First-principles data

Crystal	Space group	Method	Hole mass (along c) [m_e]	Hole mass (along b) [m_e]	Hole mass (along a) [m_e]
orthorhombic caesium hydride (CsH)	Cmcm, No. 63	r²SCAN+rVV10	0.63	1.0	1.4